Ba4GeI4 [C2/m], at T = 300 K / r²SCAN+rVV10 / lattice thermal conductivity within one 100 nm grain (a): 0.48 W/(m K) / lattice thermal conductivity within one 100 nm grain (b): 1.1 W/(m K) / lattice thermal conductivity within one 100 nm grain (c): 0.54 W/(m K)
sodium lanthanum cerium sulfide Na4La3CeS8 [R-3m], at T = 600 K / r²SCAN+rVV10 / lattice thermal conductivity within one 100 nm grain (a): 1.7 W/(m K) / lattice thermal conductivity within one 100 nm grain (b): 1.7 W/(m K) / lattice thermal conductivity within one 100 nm grain (c): 0.71 W/(m K)
niobium oxide NbO2 [P-1], at T = 600 K / DFT-r2SCAN (remark: metallic, and in good metals electrons carry most of the heat; the lattice part leaves out scattering by electrons, so may be too high) / lattice thermal conductivity within one 100 nm grain (a): 2.9 W/(m K) / lattice thermal conductivity within one 100 nm grain (b): 3.1 W/(m K) / lattice thermal conductivity within one 100 nm grain (c): 3.3 W/(m K)
manganese rhodium selenide Mn2RhSe4 [Cm], at T = 300 K / DFT-r2SCAN (remark: metallic, and in good metals electrons carry most of the heat; the lattice part leaves out scattering by electrons, so may be too high) / lattice thermal conductivity within one 100 nm grain (a): 1.1 W/(m K) / lattice thermal conductivity within one 100 nm grain (b): 2.1 W/(m K) / lattice thermal conductivity within one 100 nm grain (c): 1.2 W/(m K)
HgCd2S3 [Cmc21], at 300 K / r²SCAN+rVV10 / lattice thermal conductivity within one 100 nm grain (a): 0.91 W/(m K) / lattice thermal conductivity within one 100 nm grain (b): 0.90 W/(m K) / lattice thermal conductivity within one 100 nm grain (c): 1.2 W/(m K)
NaLiNb2Se4 [P-3m1], at 600 K / DFT-r2SCAN / lattice thermal conductivity within one 100 nm grain (a): 4.2 W/(m K) / lattice thermal conductivity within one 100 nm grain (b): 4.2 W/(m K) / lattice thermal conductivity within one 100 nm grain (c): 0.92 W/(m K)
La2OSeF2 [P63/m], at T = 600 K / DFT-r2SCAN / lattice thermal conductivity within one 100 nm grain (a): 0.87 W/(m K) / lattice thermal conductivity within one 100 nm grain (b): 0.87 W/(m K) / lattice thermal conductivity within one 100 nm grain (c): 2.5 W/(m K)
SbO(AsO4) [P212121], at T = 600 K / DFT-r2SCAN / lattice thermal conductivity within one 100 nm grain (a): 3.3 W/(m K) / lattice thermal conductivity within one 100 nm grain (b): 1.5 W/(m K) / lattice thermal conductivity within one 100 nm grain (c): 1.9 W/(m K)
Cu3Mg2SbO6 [R-3c], at T = 300 K / DFT-r2SCAN / lattice thermal conductivity within one 100 nm grain (a): 7.1 W/(m K) / lattice thermal conductivity within one 100 nm grain (b): 7.1 W/(m K) / lattice thermal conductivity within one 100 nm grain (c): 10 W/(m K)
Y6CrSi2S14 [P1], at 600 K / DFT-r2SCAN / lattice thermal conductivity within one 100 nm grain (a): 0.90 W/(m K) / lattice thermal conductivity within one 100 nm grain (b): 0.87 W/(m K) / lattice thermal conductivity within one 100 nm grain (c): 0.84 W/(m K)
iron scandium indium oxide FeScIn2O6 [R3], at T = 600 K / r²SCAN+U / lattice thermal conductivity within one 100 nm grain (a): 3.7 W/(m K) / lattice thermal conductivity within one 100 nm grain (b): 3.7 W/(m K) / lattice thermal conductivity within one 100 nm grain (c): 3.6 W/(m K)
thorium selenide ThSe3 [P21/m], at T = 600 K / r²SCAN+rVV10 / lattice thermal conductivity within one 100 nm grain (a): 1.2 W/(m K) / lattice thermal conductivity within one 100 nm grain (b): 1.6 W/(m K) / lattice thermal conductivity within one 100 nm grain (c): 0.27 W/(m K)
ZrP2S7 [Fddd], at 600 K / r²SCAN+rVV10 / lattice thermal conductivity within one 100 nm grain (a): 0.67 W/(m K) / lattice thermal conductivity within one 100 nm grain (b): 0.90 W/(m K) / lattice thermal conductivity within one 100 nm grain (c): 1.1 W/(m K)
calcium aluminum antimonide Ca5Al2Sb6 [Pbam], at T = 300 K / r²SCAN+rVV10 / lattice thermal conductivity within one 100 nm grain (a): 1.1 W/(m K) / lattice thermal conductivity within one 100 nm grain (b): 1.1 W/(m K) / lattice thermal conductivity within one 100 nm grain (c): 2.1 W/(m K)
Cd2Sn2SbAs3 [C2], at T = 600 K / r²SCAN+rVV10 / lattice thermal conductivity within one 100 nm grain (a): 1.3 W/(m K) / lattice thermal conductivity within one 100 nm grain (b): 1.4 W/(m K) / lattice thermal conductivity within one 100 nm grain (c): 1.4 W/(m K)
strontium bismuth nickel oxide Sr2BiNiO6 [I4/m], at T = 300 K / r²SCAN+U / lattice thermal conductivity within one 100 nm grain (a): 1.8 W/(m K) / lattice thermal conductivity within one 100 nm grain (b): 1.8 W/(m K) / lattice thermal conductivity within one 100 nm grain (c): 2.2 W/(m K)